Crystal, System, Theory, Remark, Result
In-Zn-O in the amorphous phase (In:Zn at. ratio 2:1), "In atom (bonded to 5 O; to 6 O without the defect; 2.37 Å from the defect) at an O vacancy holding one H (charge -1; as H on metal; the missing O was bonded to 4 In; nearest metals In at 1.7 Å, In at 2.4 Å, In at 2.5 Å, In at 2.5 Å and Zn at 2.8 Å)", LAK on r2SCAN geometries, "such values missed their lab check, which had only other elements; a learned potential made the glass; it may ionize in a larger cell; metals trap two of the electrons, and in HSE06 such forms are almost never as stable as charge +1; includes a lasting rearrangement of the glass", quadrupole coupling C_Q of ¹¹⁵In -66 MHz
amorphous oxide with a metal composition of In:Ga:Zn = 4:1:1, "In atom (bonded to 5 O; 2.61 Å from the defect) at interstitial H (charge +1; as a hydroxyl; nearest metals Zn at 2.3 Å, Ga at 2.5 Å, In at 2.6 Å, In at 3.4 Å and In at 3.4 Å)", HSE06 on r2SCAN geometries, "such values missed their lab check, which had only other elements; a learned potential made the glass; includes a lasting rearrangement of the glass; the sign means little, as η is near 1", quadrupole coupling C_Q of ¹¹⁵In -335 MHz
In-Ga-O in the amorphous phase (In:Ga at. ratio 3:1), "In atom (bonded to 6 O; 3.88 Å from the defect) at an O vacancy (charge 0; the missing O was bonded to 2 In and 2 Ga; nearest metals Ga at 1.7 Å, In at 2.3 Å, Ga at 2.4 Å, In at 2.5 Å and Ga at 3.5 Å)", HSE06 on r2SCAN geometries, "such values missed their lab check, which had only other elements; a learned potential made the glass; the structure isn't a minimum in HSE06; it may ionize in a larger cell", quadrupole coupling C_Q of ¹¹⁵In -272 MHz
amorphous oxide with a metal composition of In:Ga:Zn = 1:2:1, "In atom (bonded to 5 O and 1 H; to 5 O without the defect; 1.95 Å from the defect) at an O vacancy holding one H (charge -1; as H on metal; the missing O was bonded to 1 In and 2 Ga; nearest metals Ga at 1.9 Å, In at 2.0 Å, Ga at 2.5 Å, Zn at 2.7 Å and In at 3.1 Å)", r²SCAN, "such values missed their lab check, which had only other elements; a learned potential made the glass; metals trap two of the electrons, and in HSE06 such forms are almost never as stable as charge +1; includes a lasting rearrangement of the glass", quadrupole coupling C_Q of ¹¹⁵In -243 MHz; field-gradient asymmetry η 0.68
amorphous In2O3 (a-In2O3), "In atom (bonded to 6 O at 2.07 to 2.26 Å), defect-free quenched configuration #6", r²SCAN, "such values missed their lab check, which had only other elements; a learned potential made the glass", quadrupole coupling C_Q of ¹¹⁵In -211 MHz; field-gradient asymmetry η 0.78
amorphous oxide with a metal composition of In:Ga:Zn = 2:3:1, "In atom (bonded to 4 O and 1 H; to 5 O without the defect; 1.88 Å from the defect) at interstitial H (charge -1; as H on metal; nearest metals Ga at 1.7 Å, In at 1.9 Å, Ga at 2.8 Å, Ga at 3.0 Å and Ga at 3.0 Å)", LAK on r2SCAN geometries, "such values missed their lab check, which had only other elements; a learned potential made the glass; usually not the lowest form at this charge", quadrupole coupling C_Q of ¹¹⁵In 237 MHz
amorphous In-Ga oxide (In:Ga = 1:2), "In atom (with a share of the trapped electrons; neighbours O at 2.18, 2.20, 2.35 and 2.49 Å; nearest metal In at 2.78 Å; 4.08 Å from the defect) at interstitial H (charge -1; as a hydroxyl; nearest metals Ga at 2.3 Å, Ga at 2.5 Å, Ga at 2.5 Å, Ga at 2.6 Å and In at 3.0 Å)", HSE06 on r2SCAN geometries, "such values missed their lab check, which had only other elements; a learned potential made the glass; metals trap two of the electrons, and in HSE06 such forms are almost never as stable as charge +1; includes a lasting rearrangement of the glass", quadrupole coupling C_Q of ¹¹⁵In -368 MHz; field-gradient asymmetry η 0.37
amorphous In-Ga oxide (In:Ga = 1:1), "In atom (bonded to 5 O at 2.05 to 2.37 Å) (the lower in coupling of 2 such), defect-free, quenched sample 8", r²SCAN, "such values missed their lab check, which had only other elements; a learned potential made the glass", quadrupole coupling C_Q of ¹¹⁵In -260 MHz; field-gradient asymmetry η 0.72
amorphous In-Ga-Zn oxide (In:Ga:Zn = 1:1:2), "In atom (bonded to 5 O; 3.01 Å from the defect) at an O vacancy holding one H (charge -1; as H on metal; the missing O was bonded to 1 Ga and 2 Zn; nearest metals Zn at 1.6 Å, Ga at 1.7 Å, Zn at 2.1 Å, Zn at 3.2 Å and Ga at 3.3 Å)", r²SCAN, "such values missed their lab check, which had only other elements; a learned potential made the glass; it may ionize in a larger cell; metals trap two of the electrons, and in HSE06 such forms are almost never as stable as charge +1", quadrupole coupling C_Q of ¹¹⁵In -106 MHz; field-gradient asymmetry η 0.85
amorphous oxide with a metal composition of In:Ga:Zn = 10:1:1, "In atom (bonded to 5 O at 2.12 to 2.18 Å), defect-free quenched configuration #6", r²SCAN, "such values missed their lab check, which had only other elements; a learned potential made the glass", quadrupole coupling C_Q of ¹¹⁵In 298 MHz; field-gradient asymmetry η 0.44
In-Ga-O in the amorphous phase (In:Ga at. ratio 2:1), "In atom (bonded to 5 O and 1 H; to 6 O without the defect; 2.02 Å from the defect) at an O vacancy holding one H (charge +1; as H on metal; the missing O was bonded to 2 In and 2 Ga; nearest metals Ga at 2.0 Å, In at 2.0 Å, In at 2.2 Å, Ga at 2.5 Å and Ga at 3.7 Å)", LAK on r2SCAN geometries, "such values missed their lab check, which had only other elements; a learned potential made the glass", quadrupole coupling C_Q of ¹¹⁵In -113 MHz
In-Zn-O in the amorphous phase (In:Zn at. ratio 5:1), "In atom (bonded to 6 O; to 5 O without the defect; 3.61 Å from the defect) at an O vacancy (charge +2; the missing O was bonded to 3 In and 1 Zn; nearest metals Zn at 1.3 Å, In at 2.3 Å, In at 2.4 Å, In at 2.9 Å and Zn at 3.2 Å)", HSE06 on r2SCAN geometries, "such values missed their lab check, which had only other elements; a learned potential made the glass; includes a lasting rearrangement of the glass", quadrupole coupling C_Q of ¹¹⁵In -216 MHz
amorphous In-Zn oxide (In:Zn = 1:1), "In atom (bonded to 5 O; 2.93 Å from the defect) at interstitial H (charge -1; as a hydroxyl; nearest metals Zn at 2.5 Å, Zn at 2.6 Å, Zn at 2.7 Å, In at 2.9 Å and Zn at 3.2 Å)", LAK on r2SCAN geometries, "such values missed their lab check, which had only other elements; a learned potential made the glass; it may ionize in a larger cell; metals trap two of the electrons, and in HSE06 such forms are almost never as stable as charge +1", quadrupole coupling C_Q of ¹¹⁵In 299 MHz
amorphous oxide with a metal composition of In:Ga:Zn = 5:1:3, "In atom (bonded to 5 O; 3.67 Å from the defect) at an O vacancy (charge +2; the missing O was bonded to 1 In, 1 Ga and 1 Zn; nearest metals Ga at 1.8 Å, Zn at 2.1 Å, In at 2.4 Å, Zn at 3.3 Å and In at 3.4 Å)", r²SCAN, "such values missed their lab check, which had only other elements; a learned potential made the glass", quadrupole coupling C_Q of ¹¹⁵In -231 MHz; field-gradient asymmetry η 0.65
In-Zn-O in the amorphous phase (In:Zn at. ratio 1:3), "In atom (with a share of the trapped electrons; neighbours O at 2.09, 2.17 and 2.23 Å; nearest metal Zn at 2.62 Å; 2.74 Å from the defect) at interstitial H (charge -1; as a hydroxyl; nearest metals Zn at 2.3 Å, Zn at 2.5 Å, Zn at 2.7 Å, In at 2.7 Å and In at 2.7 Å)", r²SCAN, "such values missed their lab check, which had only other elements; a learned potential made the glass; it may ionize in a larger cell; metals trap two of the electrons, and in HSE06 such forms are almost never as stable as charge +1", quadrupole coupling C_Q of ¹¹⁵In -256 MHz; field-gradient asymmetry η 0.79
amorphous oxide with a metal composition of In:Ga:Zn = 2:1:2, "In atom (bonded to 6 O; 2.65 Å from the defect) at interstitial H (charge -1; as a hydroxyl; nearest metals In at 2.6 Å, Zn at 2.6 Å, Zn at 2.6 Å, In at 2.7 Å and In at 2.8 Å)", r²SCAN, "such values missed their lab check, which had only other elements; a learned potential made the glass; it may ionize in a larger cell; metals trap two of the electrons, and in HSE06 such forms are almost never as stable as charge +1", quadrupole coupling C_Q of ¹¹⁵In 232 MHz; field-gradient asymmetry η 0.34
amorphous oxide with a metal composition of In:Ga:Zn = 2:1:3, "In atom (bonded to 4 O; to 5 O without the defect; 2.53 Å from the defect) at an O vacancy with two H 3.6 and 3.9 Å away (charge +2; as one H on metal and a hydroxyl; the missing O was bonded to 1 In and 3 Zn; the metals nearest to the vacant site are Zn at 1.7 Å, Zn at 2.2 Å, Zn at 2.2 Å, In at 2.5 Å and Zn at 3.0 Å)", HSE06 on r2SCAN geometries, "such values missed their lab check, which had only other elements; a learned potential made the glass", quadrupole coupling C_Q of ¹¹⁵In 458 MHz
amorphous oxide with a metal composition of In:Ga:Zn = 1:4:1, "In atom (bonded to 6 O; 3.57 Å from the defect) at an O vacancy holding one H (charge +1; as H on metal; the missing O was bonded to 1 In and 2 Ga; nearest metals Ga at 2.0 Å, In at 2.1 Å, Ga at 2.2 Å, Ga at 3.1 Å and In at 3.6 Å)", r²SCAN, "such values missed their lab check, which had only other elements; a learned potential made the glass", quadrupole coupling C_Q of ¹¹⁵In 134 MHz; field-gradient asymmetry η 0.44
amorphous InGaZnO4 (a-InGaZnO4), "In atom (bonded to 5 O; 3.84 Å from the defect) at an O vacancy with one H 2.3 Å away (charge -1; as H on metal; the missing O was bonded to 1 In and 2 Ga; the metals nearest to the vacant site are Ga at 1.5 Å, Zn at 1.6 Å, Zn at 2.3 Å, Ga at 2.5 Å and Ga at 3.0 Å)", HSE06 on r2SCAN geometries, "such values missed their lab check, which had only other elements; a learned potential made the glass; metals trap two of the electrons, and in HSE06 such forms are almost never as stable as charge +1; the sign means little, as η is near 1", quadrupole coupling C_Q of ¹¹⁵In -137 MHz
amorphous In-Ga-Zn oxide (In:Ga:Zn = 3:2:1), "In atom (bonded to 5 O; to 6 O without the defect; 2.30 Å from the defect) at an O vacancy holding one H (charge -1; as H on metal; the missing O was bonded to 2 In and 1 Ga; nearest metals Ga at 1.9 Å, In at 2.3 Å, In at 2.3 Å, In at 3.3 Å and In at 3.5 Å)", r²SCAN, "such values missed their lab check, which had only other elements; a learned potential made the glass; it may ionize in a larger cell; metals trap two of the electrons, and in HSE06 such forms are almost never as stable as charge +1", quadrupole coupling C_Q of ¹¹⁵In 289 MHz; field-gradient asymmetry η 0.34
amorphous In-Zn oxide (In:Zn = 1:2), "In atom (bonded to 6 O at 2.11 to 2.29 Å), defect-free, quenched sample 6", r²SCAN, "such values missed their lab check, which had only other elements; a learned potential made the glass", quadrupole coupling C_Q of ¹¹⁵In -135 MHz; field-gradient asymmetry η 0.41
amorphous In-Ga-Zn oxide (In:Ga:Zn = 1:1:4), "In atom (bonded to 4 O; 3.51 Å from the defect) at an O vacancy (charge 0; the missing O was bonded to 1 In, 1 Ga and 2 Zn; nearest metals Ga at 1.6 Å, Zn at 1.7 Å, In at 2.1 Å, Zn at 2.6 Å and Ga at 3.3 Å)", LAK on r2SCAN geometries, "such values missed their lab check, which had only other elements; a learned potential made the glass", quadrupole coupling C_Q of ¹¹⁵In -186 MHz
amorphous oxide with a metal composition of In:Ga:Zn = 3:1:1, "In atom (bonded to 5 O; 3.33 Å from the defect) at an O vacancy holding two H (charge 0; as two H on metals; the missing O was bonded to 2 In and 1 Ga; nearest metals In at 1.8 Å, Ga at 2.0 Å, In at 2.9 Å, Zn at 3.1 Å and In at 3.3 Å)", r²SCAN, "such values missed their lab check, which had only other elements; a learned potential made the glass; includes a lasting rearrangement of the glass", quadrupole coupling C_Q of ¹¹⁵In -120 MHz; field-gradient asymmetry η 0.77
amorphous In-Ga oxide (In:Ga = 1:5), "In atom (bonded to 7 O; to 6 O without the defect; 2.68 Å from the defect) at interstitial H (charge -1; as a hydroxyl; nearest metals Ga at 2.6 Å, In at 2.7 Å, Ga at 2.8 Å, Ga at 3.1 Å and Ga at 3.2 Å)", LAK on r2SCAN geometries, "such values missed their lab check, which had only other elements; a learned potential made the glass; metals trap two of the electrons, and in HSE06 such forms are almost never as stable as charge +1; includes a lasting rearrangement of the glass; the sign means little, as η is near 1", quadrupole coupling C_Q of ¹¹⁵In 142 MHz